{"compound": "the gas-phase reaction CH3NHCHCH2 → CH3NCHCH2 + H", "method": "r2SCAN-D4//PBE0-D3(BJ)", "remark": "not checked against measurements", "298 K enthalpy of reaction [kJ mol⁻¹]": 336.0}
{"compound": "amorphous InGaZnO4 quenched at 3 K/ps", "system": "O atom (bonded to 2 Ga and 1 Zn; 2.88 Å from the defect) at an O vacancy (charge +2; the missing O was bonded to 1 In, 1 Ga and 1 Zn; nearest metals Zn at 2.2 Å, Ga at 2.5 Å, In at 2.7 Å, Ga at 3.2 Å and In at 3.4 Å)", "method": "r²SCAN", "remark": "such values missed their lab check; a learned potential made the glass", "¹⁷O quadrupolar coupling constant C_Q [MHz]": 4.73, "asymmetry η_Q of the quadrupole coupling tensor": 0.21}
{"compound": "reaction RhI(CO)2(g) + e⁻ → Rh(CO)2⁺(g) + I⁻(g) + e⁻", "method": "PBE0-D3(BJ)//ωB97X-D3(BJ)", "remark": "not checked against measurements; a ground state's spin is unsure", "0 K thermochemical threshold energy [eV]": 7.55}
{"compound": "corundum (Al2O3)", "system": "La-for-Al substitution, charge +1, spin 1/2, about C1 symmetry, nucleus: Al with 6 O at 1.78 to 2.22 Å, 2.22 Å from the atom with the most spin", "method": "r2SCAN on HSE06 geometries", "remark": "the isotropic part lacks core polarization", "²⁷Al isotropic hyperfine coupling constant [MHz]": -15.8, "b(²⁷Al) = (A_∥ − A_iso)/2 [MHz]": 0.34}
{"compound": "substitutional nitrogen impurity (N_O) in amorphous In-Ga-Zn-O of composition In:Ga:Zn = 5:1:6", "system": "at an O site originally bonded to Zn at 1.99 Å, In at 2.05 Å, Zn at 2.12 Å, In at 2.31 Å, Fermi level at the conduction band minimum, against ½N2 and ½O2", "method": "HSE", "remark": "a learned potential made the glass; not checked against measurements, and a related check on crystals missed; a single hole may be bound too weakly; one site in one model", "formation energy of the defect in the 0 charge state [eV]": 4.37}
{"compound": "Au_5/α-cristobalite SiO2(101) with 4.9 single Si–OH groups per nm²", "system": "lowest form found, unreacted with the surface", "method": "r2SCAN+rVV10", "remark": "this method missed its lab check", "energy gain per atom on clustering of isolated adatoms (positive if clustering is favorable) [eV]": 1.65, "energy per metal atom referenced to the bulk phase of the metal [eV]": 1.62, "mean adsorption energy per atom relative to free atoms (positive = exothermic) [eV]": 2.20, "dissociation energy into adsorbed 3-atom and 2-atom clusters [eV]": 1.65}
{"compound": "gaseous ZrCl4(C2H4)", "system": "name: tetrachloro(ethylene)zirconium", "method": "ωB97M-V//ωB97X-D3(BJ)", "energy change of the anion on relaxation from the neutral geometry [eV]": -0.80}
{"compound": "gaseous Nb(OH)", "system": "name: hydroxoniobium", "method": "ωB97M-V//ωB97X-D3(BJ)", "spin degeneracy of the electronic ground state": 5}
{"compound": "tetragonal La2Pd2Pb", "space_group": "P4/mbm", "system": "r2SCAN structure", "method": "HSE06 + Boltzmann transport with a constant relaxation time", "remark": "the same calculation in r2SCAN missed its lab check on Hall coefficients for a constant mean free path; the mean Hall coefficient's sign depends on the scattering that is assumed", "low-field Hall coefficient R_0 for H ∥ a at T = 295 K [×10⁻¹⁰ m³/C]": 2.85, "ordinary part of the weak-field Hall coefficient at 295 K for H//c (R_H < 0 if electron-like) [×10⁻¹⁰ m³/C]": -0.050, "directional mean of the ordinary Hall coefficient for ω_cτ ≪ 1 at 295 K (R_H < 0 for electrons) [×10⁻¹⁰ m³/C]": 1.88}
{"compound": "bare Ru(0001)", "system": "tetrakis(ethylmethylamido)hafnium adsorbed on a full inhibitor layer of butanal (bound by butanal → C4H7O* + ½ H2; 3.8 per nm²), 1.57 nm² cell", "method": "r2SCAN+rVV10", "remark": "not checked against measurements", "adsorption energy for molecular (undissociated) adsorption, negative if favourable [eV]": -0.84}
{"compound": "amorphous phase of In-Ga-Zn-O with 2:3:1 cation stoichiometry", "system": "O atom (bonded to 2 Ga and 1 Zn; 3.03 Å from the defect) at an O vacancy holding one H (charge +1; as H on metal; the missing O was bonded to 1 In and 2 Ga; nearest metals Ga at 2.0 Å, In at 2.0 Å, Ga at 2.4 Å, Ga at 3.5 Å and Zn at 3.5 Å)", "method": "r²SCAN", "remark": "such values missed their lab check; a learned potential made the glass", "¹⁷O quadrupolar coupling constant C_Q [MHz]": 5.35, "asymmetry η_Q of the quadrupole coupling tensor": 0.33}
{"compound": "amorphous form of Ga2O3", "system": "O atom (neighbours Ga at 1.83 Å (which has 4 O), Ga at 1.87 Å (4 O), Ga at 2.02 Å (6 O); 2.6 Å from the defect) at interstitial H (charge 0; as unbonded H; nearest metals Ga at 2.6 Å, Ga at 2.9 Å, Ga at 2.9 Å, Ga at 2.9 Å and Ga at 3.0 Å)", "method": "r²SCAN", "remark": "a learned potential made the glass; the structure isn't a minimum in HSE06; this form is never the stable one in HSE06", "oxygen-17 isotropic hyperfine coupling (HFC) [MHz]": -12.3, "principal ¹⁷O hyperfine coupling constant of smallest magnitude [MHz]": -5.3, "¹⁷O hyperfine coupling A_yy (intermediate-magnitude principal value) [MHz]": -5.5, "principal ¹⁷O HFCC (largest in magnitude) [MHz]": -26.1}
{"compound": "β-Si3N4", "system": "O-for-N substitution next to a C-for-N substitution, in its lowest form at each charge", "method": "DD-r2SCAN", "remark": "the pair may not be bound; the supercell may bias an open shell's anisotropy; not checked against measurements", "rate of change of the formation energy with equibiaxial tensile strain in (001), charge +1, Fermi level at the top of the valence band [meV/%]": -50, "strain sensitivity of the defect formation energy under [100] uniaxial tensile stress, signed minimum over orientations (q = +1, Fermi level at VBM) [meV/%]": -31, "upper limit over orientations of the formation energy vs. tensile strain slope, uniaxial stress along [100], charge +1, Fermi energy at the valence band edge [meV/%]": 7}
{"compound": "O-vacancy defect near the Hf0.5Zr0.5O2(100) (orthorhombic)/SiO2 (amorphous) interface", "system": "1.9 Å into the amorphous SiO2 from interface 1, at a site bonded to 2 Si", "method": "HISS", "remark": "one site in one model; the defect moves or rebonds away from this site; a nearby site is lower; a lower state of another sort isn't counted; not converged with the cell's size; the same calculation in HSE06 missed its lab check", "trap energy above the o-Hf0.5Zr0.5O2 valence band maximum, +2/0 transition [eV]": 3.02}
{"compound": "MgO", "system": "Ag interstitial, with the pure elements as reservoirs", "method": "r2SCAN with HSE06 band edges", "remark": "a lower state may be missing; not checked against measurements", "E_form (E_F at midgap) [eV]": 9.91, "ground-state defect charge for E_F − E_V = E_g/2 [e]": 1}
{"compound": "clean (-111) face of HfO2 in the monoclinic phase", "system": "N atom (bonded to 2 C and Hf) of intact adsorbed HfCp(NMe2)3, coverage 0.76 per nm²", "method": "r2SCAN ΔSCF on r2SCAN+rVV10 geometries", "remark": "its lab check passed, but had no case like this", "N 1s BE (vs. E_vac of the adsorbate-free surface, one-point calibration to experiment) [eV]": 402.44}
{"compound": "In-Zn-O in the amorphous phase (In:Zn at. ratio 1:3)", "system": "O atom (bonded to 1 In and 3 Zn; 3.78 Å from the defect) at interstitial H (charge +1; as a hydroxyl; nearest metals Zn at 2.5 Å, Zn at 2.5 Å, Zn at 2.6 Å, Zn at 2.6 Å and Zn at 2.6 Å)", "method": "LAK on r2SCAN geometries", "remark": "such values missed their lab check; a learned potential made the glass; includes a lasting rearrangement of the glass", "¹⁷O quadrupolar coupling constant C_Q [MHz]": -2.30}
{"compound": "amorphous In-Zn oxide (In:Zn = 1:1)", "system": "36 Zn atoms, defect-free, quenched sample 3", "method": "r²SCAN", "remark": "not checked against measurements; a learned potential made the glass", "average initial-state Zn 1s binding energy shift of the 26 atoms coordinated by 4 O, relative to the average over all Zn atoms [eV]": 0.06, "average initial-state Zn 1s binding energy shift of the 10 atoms coordinated by 5 O, relative to the average over all Zn atoms [eV]": -0.16}
{"compound": "AlN(10-10) surface with each top-layer Al capped by one NH2 and each top-layer N by one H", "system": "band of the symmetric C-H stretch of CH3 bonded to Si (3 modes per cell) at the reacting site after the step N-H* + SiMe3(NMe2) → N-SiMe3* + HNMe2, 0.9 nm² cell", "method": "GGA-PBEsol", "remark": "the product may have lower forms", "d_avg of the bonds involved in the stretching mode [angstrom]": 1.104}
{"compound": "Hf-doped wurtzite ZnO with Hf on 4.17% of cation sites and charge-compensating vacancies on 4.17% of cation sites", "system": "stress-free, one quasi-random Zn44Hf2O48 cell", "method": "DFT-LDA", "remark": "not checked against measurements", "k_t² [%]": 6.8}
{"compound": "amorphous phase of In-Ga-Zn-O with 3:1:2 cation stoichiometry", "system": "Ga atom (bonded to 4 O; 2.62 Å from the defect) at an O vacancy (charge +2; the missing O was bonded to 1 In, 1 Ga and 2 Zn; nearest metals Zn at 2.0 Å, Zn at 2.3 Å, In at 2.6 Å, Ga at 2.6 Å and In at 3.3 Å)", "method": "HSE06 on r2SCAN geometries", "remark": "such values missed their lab check; a learned potential made the glass", "C_Q (e²qQ/h) of ⁷¹Ga [MHz]": 12.8}
{"compound": "(Al, Sc)-codoped ZrO2 in the antipolar Pbca structure (6.25% and 6.25% cation substitution, respectively, with compensating vacancies at 3.12% of O sites)", "system": "stress-free, one quasi-random Zr28Al2Sc2O62 cell", "method": "r2SCAN+rVV10", "crystal volume per cation-sublattice site [Å3]": 33.17}
{"compound": "cleavage of the NbI2–I bond in gas-phase NbI3", "method": "B2GP-PLYP-D3(BJ)//ωB97X-D3(BJ)", "remark": "not checked against measurements", "bond dissociation energy (BDE) at 0 K [eV]": 3.08}
{"compound": "Al(C2H5)3 adsorbate on the Al/Sc-terminated Al3Sc(111) facet", "method": "r2SCAN+rVV10//rev-vdW-DF2", "remark": "the same calculation in rev-vdW-DF2 missed its lab check", "adsorption energy, with more negative values meaning stronger binding [eV]": -1.47, "formation energy w.r.t. Al(s) + CH4(g) + H2(g) [eV]": 3.41}